DD-PBE0 on r2SCAN+rVV10 geometries gives TiO2 in the rutile structure with Al on 4 of the Ti sites and vacancies on 2 of the O sites in 12 formula units (lowest arrangement found, stress-free, space group Pmma) (remark: not checked against measurements) a computed band gap of 3.88 eV.
HSE06 ΔSCF on r2SCAN geometries predicts that an In atom (with a share of the trapped electrons; neighbours O at 2.04, 2.21, 2.39 and 2.39 Å; H at 1.89 Å; nearest metal Ga at 2.68 Å; 1.74 Å from the defect) at an O vacancy holding one H (charge -1; as H on metal; the missing O was bonded to 3 In and 1 Ga; nearest metals Ga at 1.6 Å, In at 1.7 Å, In at 2.3 Å, In at 2.5 Å and Ga at 3.7 Å) in amorphous 3:2:1 indium-gallium-zinc oxide (remark: not checked against measurements; a learned potential made the glass; it may ionize in a larger cell; metals trap two of the electrons, and in HSE06 such forms are almost never as stable as charge +1; without the cell's charged background, about 0.2 eV higher per unit of positive charge) has a core-level In 3d binding-energy shift (relative to its element's mean in the defect-free film) of -0.51 eV.
HSE06 + Boltzmann transport with a constant relaxation time gives tetragonal lanthanum osmium silicide (LaOsSi3) (I4mm) (structure optimized with r2SCAN) (remark: the same calculation in r2SCAN missed its lab check on Hall coefficients for a constant mean free path) an ordinary weak-field Hall coefficient at 295 K (negative if electron-like) (field along a) of 1.88 ×10⁻¹⁰ m³/C, an ordinary weak-field Hall coefficient at 295 K (negative if electron-like) (field along c) of 2.78 ×10⁻¹⁰ m³/C and an ordinary weak-field Hall coefficient at 295 K (negative if electron-like) (averaged over directions) of 2.18 ×10⁻¹⁰ m³/C.
HSE06-D3(BJ)//r2SCAN+rVV10 gives the etch step (*O)SiCl3 + HCl(g) + H2O(g) → *OH + H2O(g) + SiCl4(g) (HCl breaking the last Si-O back bond, with H2O as the proton's relay; once the site has reacted with 2 HCl) on amorphous SiO2 with 4.1 OH per nm² (at the Si that starts bonded to O at 1.61, Cl at 2.01, Cl at 2.03 and Cl at 2.04 Å, whose 1.61 Å bond breaks, 1.45 nm² cell) (remark: not checked against measurements; one patch of a glass that a learned potential made; one site of one small amorphous model; the surface is metastable, as it has a lower form) a reaction energy (from the separated reactants to the separated products) of 0.29 eV, a reaction energy (from the separated reactants to the adsorbed products, before desorption) of -0.36 eV and a desorption energy of both gaseous products of 0.65 eV.
r²SCAN gives m-Hf0.5Zr0.5O2 (space group P21/c) with substitutional Gd at 6.25% and Si at 3.12% of cation sites plus charge-compensating vacancies at 1.56% of O sites (no applied stress, one SQS realization with cell contents Zr15Hf14Gd2SiO63) (remark: not checked against measurements) a shortest edge of the pseudocubic cell of 5.173 Å, a middle edge of the pseudocubic cell of 5.204 Å and a longest edge of the pseudocubic cell of 5.354 Å.
DD-PBE0 on HSE06 geometries gives an oxygen divacancy (v_O–v_O) in o-HfO2 (Pca2_1) (charge -1, spin 1/2, on the O site with 4 Hf at a mean 2.18 Å and the O site with 4 Hf at a mean 2.18 Å, about C1 symmetry, nucleus: Hf with 7 O at 2.03 to 2.26 Å, 3.48 Å from the atom with the most spin) (remark: this charge is never the stable one; the electron may be partly the host's own) a net spin on the atom (in its Voronoi cell) of 0.011 electrons.
rev-vdW-DF2 predicts that cyclo-C(CCH2)CCCHCH adsorbed on the Ni/Si-terminated NiSi(111) surface (remark: this method missed its lab check) has a formation energy (against CH4(g) and H2(g)) of 7.77 eV.
r2SCAN+rVV10 predicts that the reaction NH2* + APTES → C9H22NO3Si* + NH3 (APTES = (3-aminopropyl)triethoxysilane) on amorphous Si3N4 film surface with NH2 and NH site densities of 4.3 and 4.3 nm⁻², respectively (slab cell with a surface area of 1.16 nm²) (remark: this method missed its lab check on barriers; crowded by its periodic images; its edge-sharing tetrahedra may be unusually reactive; one patch of a glass that a learned potential made; the slab has a lower form) has an activation barrier (from the adsorbed state) of 1.79 eV and a transition-state energy (relative to the separated reactants) of 0.42 eV.
harmonic transition-state theory on rev-vdW-DF2 predicts that CO2(ads) → CO(ads) + O(ads) on Ru(0001) with a preadsorbed CO density of 9.8 nm⁻² (lateral cell area: 1.02 nm²) (remark: this method missed its lab check on clean surfaces' barriers; the barrier may be too high, as the path starts above the reactants' lowest state; any barrier to entering the layer is left out) has a log10 of the reaction probability per collision from the gas (300 °C, if the layer doesn't block it) of -5.3.
ωB97M-V/C-PCM//B3LYP-D4 gives Si–O bond cleavage in the low-k organosilicate cluster model Si(OSiH3)2(CH3)–OSiH3 by HF2⁻ with NH4⁺ in aqueous solution (3 extra explicit H2O, [preassociated etchant] = 1 M, associative mechanism) (remark: this method missed its lab check; in ωB97M-V/SMD it lies below a neighboring minimum, so is no barrier from that side) a Gibbs energy of the first transition state relative to the separated reactants (Si-F forms, 25 °C) of 66.1 kJ/mol and a Gibbs energy of the second transition state relative to the separated reactants (Si-O breaks and H transfer, 25 °C) of 66.8 kJ/mol.
HSE06 (relaxed in HSE06) gives interstitial H in non-crystalline In-Ga oxide of metal ratio In:Ga = 1:2 (180-atom supercell, sample 6, EF at the CBM, referenced to ½H2) (remark: a learned potential made the glass; the activation energy is too high, to judge by measurements) a lowest formation energy plus long-range migration barrier (charge +1) of 0.55 eV.
PBE0-D3(BJ)/SMD//B3LYP-D4 gives the aqueous-phase breaking of the Si-Cl bond of SiCl2(OH)-Cl by the F⁻ ion (3 additional explicit waters, etchant concentration 1 mol/L, associative mechanism, alternative to the lowest-energy path located) (remark: this method missed its lab check) a Gibbs energy barrier at 25 °C (largest rise from the reactants or any minimum reached first) of 51.2 kJ/mol.
LAK ΔSCF on r2SCAN geometries gives an O atom (bonded to 3 Hf at 1.95 to 2.19 Å; 2.3 Å from the defect's centre; 3.9 Å into the amorphous HfO2 from the electrode's outer plane) at interstitial O (1.7 Å into the amorphous HfO2 from the electrode's outer plane) in a stack of TiN(001)/a-HfO2/TiN(001) MIM structure (remark: atoms' shifts narrowly missed their lab check; one small model of the interface; the stack has a lower, rebuilt form; includes a wider rearrangement of the stack; atoms move off their sites) a core-level O 1s binding-energy shift (relative to the same atom without the defect) of -0.44 eV.
r²SCAN predicts that a Zn atom (bonded to 4 O at 1.89 to 2.13 Å) in amorphous 2:1:1 indium-gallium-zinc oxide (pristine, quenched model 2) (remark: such values missed their lab check; a learned potential made the glass) has a quadrupole coupling C_Q of ⁶⁷Zn of 29.3 MHz and a field-gradient asymmetry η of 0.82.
HISS predicts that a Si vacancy near the interface of SiO2 on 4H-SiC(11-20) (4H-SiC region, 3.8 Å from interface no. 2, 4 C in the site's first coordination shell) (remark: one site in one model; one charge is only metastable; the same calculation in HSE06 missed its lab check) has a transition level above valence band of 4H-SiC (-3/-4) of 3.87 eV.
rev-vdW-DF2 predicts that the reaction 2 [Al(N(CH3)2)3]2(g) + TiI4(g) → TiAl2(s) + 2 Al(N(CH3)2)I2(g) + 10 CH3NCH2(g) + 5 H2(g) (remark: this method missed its lab check, putting depositions too far uphill) has an electronic reaction energy of 17.49 eV, a reaction free energy with each gas at 1 bar (200 °C) of 4.97 eV, a reaction free energy with each gas at 1 bar (300 °C) of 2.76 eV and a reaction free energy with each gas at 1 bar (400 °C) of 0.54 eV.
r2SCAN with HSE06 band edges predicts that arsenic on the oxygen site (As_O) in monoclinic Ga2O3 (Wyckoff position 4i, 3-fold coordinated by Ga at 1.87 Å on average, chemical potentials chosen to minimize the formation energy, μ_As = 0 eV and μ_O = -2.88 eV referenced to the elements) (remark: an unsure finite-size correction; not checked against measurements) has a formation energy with Fermi level at valence band top (charge +5) of -7.36 eV and a formation energy with Fermi level at valence band top (charge +3) of -3.03 eV.
a collision-limit estimate on ωB97M-V//PBE0-D3(BJ) with Lindemann falloff gives the gas-phase reaction SiBr2 → SiBr + Br (remark: not checked against measurements) a log10 of an upper bound on the rate constant in s⁻¹ (300 °C, in 100 Pa of N2) of -22.6.
r²SCAN predicts that an O atom (bonded to 1 Ga and 2 Zn; to 1 In, 1 Ga and 2 Zn without the defect; 3.49 Å from the defect) at interstitial H (charge -1; as H on metal; nearest metals Zn at 1.7 Å, Ga at 1.7 Å, Ga at 3.1 Å, In at 3.4 Å and In at 3.4 Å) in amorphous InGaZnO4 (a-InGaZnO4) (remark: not checked against measurements; a learned potential made the glass; usually not the lowest form at this charge; includes a lasting rearrangement of the glass; without the cell's charged background, about 0.2 eV higher per unit of positive charge; with the core hole its sign may differ) has an initial-state O 1s binding-energy shift (relative to its element's mean in the defect-free film) of 0.37 eV and an initial-state O 1s binding-energy shift (relative to the same atom without the defect) of -0.14 eV.
ωB97X-D3(BJ) gives gaseous CF3NO⁻ (doublet, anion of: trifluoronitrosomethane) a shortest C-F bond length of 1.362 Å, a longest C-F bond length of 1.375 Å, a C-N distance of 1.399 Å and a N-O distance of 1.308 Å.
PBEsol + Landauer transport gives the Σ5(210)[001] symmetric tilt GB in fcc Ag (remark: the same calculation in r2SCAN missed its lab check) a specific resistance of 0.208 fΩ m², a mean electron reflection probability of 15.6 % and a Landauer conductance per area of 0.7501 ×10¹⁵ S/m².
HSE06 (partly with r2SCAN force constants) + T-matrix and Boltzmann transport predicts that Ti on In's site in zinc-blende InP (F-43m) (charge +1, no free-carrier scattering) (remark: the same calculation in r2SCAN missed its lab check on dopants that give free carriers; the defect's scattering is probably a little low) has a lattice thermal conductivity at 300 K (1e17 defects/cm³) of 71.5 W/(m K), a lattice thermal conductivity at 300 K (1e18 defects/cm³) of 70.0 W/(m K), a lattice thermal conductivity at 300 K (1e19 defects/cm³) of 58.8 W/(m K), a lattice thermal conductivity at 300 K (1e20 defects/cm³) of 29.9 W/(m K) and a lattice thermal conductivity at 300 K (1e21 defects/cm³) of 11.9 W/(m K).
B2GP-PLYP-D3(BJ)//ωB97X-D3(BJ) predicts that the gas-phase dissociative ionization e⁻ + RuMeF → RuF⁺ + CH3 + 2 e⁻ (remark: not checked against measurements) has a thermochemical threshold energy at 0 K of 10.68 eV.
ωB97M-V//ωB97X-D3(BJ) gives the gas-phase dissociative electron attachment e⁻ + TaCl4(dmae) → TaCl4⁻ + dmae (dmae: 2-dimethylaminoethoxo) (remark: not checked against measurements; the double hybrid and the other functionals disagree; a ground state's spin is unsure) a thermochemical threshold energy at 0 K of 2.97 eV.